cubic Y$_2$O$_3$ (Ia-3, cubic), Ca atom occupying an Y lattice site, on the Y site with 6 O neighbours at a mean 2.28 Å, net spin 2 μB at charge +1 and 1 μB at charge 0 / HISS (remark: the same atoms are lower as another defect; from an extrapolated curve; such values missed their lab check) / structural relaxation energy of the q = +1 state from the atomic positions of the q = 0 state 1.30 eV / electron–phonon coupling strength (Huang–Rhys factor) in charge state +1, from the geometry of charge state 0 36
pristine Rh(111), band of the antisymmetric C-H stretch of CH3 bonded to Al and Rh (2 modes per cell) at the reacting site before the step Cl* + AlMe2* → AlMe2Cl (earlier: AlMe2Cl monomer dissociates at its bond to Cl), 1.0 nm² cell / PBEsol (remark: such values missed their lab check in r2SCAN+rVV10) / intensity-weighted average harmonic wavenumber 2929 cm-1
clean platinum (111) surface, ordered monolayer of the phosphonic acid C11H23O3P (R-PO(OH)2 → RPO3H* + ½ H2, R = undec-10-enyl) / BEEF-vdW on rev-vdW-DF2 geometries (remark: not checked against measurements; a small difference, which magnifies errors) / reaction energy per additional molecule as coverage goes from 3.75 to 4.28 nm⁻² (negative if favourable) -0.4 eV
Si_i point defect near the SiO$_2$-on-Si$_3$N$_4$ interface, 0.5 Å into the amorphous SiO2 from interface 1, bonded to 1 N + 3 O at charge +2, bonded to 1 O + 1 Si at charge -1 / TASK (remark: one site in one model; shallow levels aren't counted; includes a wider rearrangement of the stack; probably a metastable form; the defect moves or rebonds away from this site) / stable charge state at the VBM of amorphous Si$_3$N$_4$ 2 e
tetragonal (P42/nmc) HfO2 with La on 3.12% of the cation sites, Y on 3.12% of the cation sites and compensating vacancies on 1.56% of the O sites, stress-free, one quasi-random Hf30LaYO63 cell / HSE06 on r²SCAN+rVV10 geometries (remark: the same calculation in r2SCAN+rVV10 missed its lab check; the tetragonal cell is distorted, and is tetragonal only on average) / energy relative to the polar o-phase (Pca2_1) 17.8 meV per formula unit
amorphous In-Ga oxide (In:Ga = 2:1), O atom (bonded to 4 In; 3.89 Å from the defect) at interstitial H (charge +1; as a hydroxyl; nearest metals In at 2.6 Å, In at 2.6 Å, In at 2.8 Å, Ga at 2.8 Å and Ga at 3.0 Å) / HSE06 on r²SCAN geometries (remark: such values missed their lab check; a learned potential made the glass) / ¹⁷O quadrupolar coupling constant C_Q 2.19 MHz
amorphous In2O3, O atom (bonded to 4 In at 2.15 to 2.42 Å), defect-free, quenched sample 6 / r²SCAN with semicore states (remark: such values missed their lab check; a learned potential made the glass) / ¹⁷O quadrupolar coupling constant C_Q 4.18 MHz
gas-phase proton-transfer reaction ZrF$_3$I + HI → ZrF$_2$I$_2$ + HF / ωB97M-V//ωB97X-D3(BJ) (remark: this method missed its lab check on transition metals' reaction enthalpies) / reaction enthalpy ΔH$_r$ (298 K) 43.3 kJ/mol / reaction free energy ΔG at 100 °C and 1 bar 45.0 kJ/mol / reaction free energy ΔG at 200 °C and 1 bar 45.8 kJ/mol / reaction free energy ΔG at 300 °C and 1 bar 46.7 kJ/mol / reaction free energy ΔG at 400 °C and 1 bar 47.6 kJ/mol